When InPO4 (Cmmm) is calculated with r²SCAN, the highest zone-centre vibration of the computed cell is 876.7 cm⁻¹.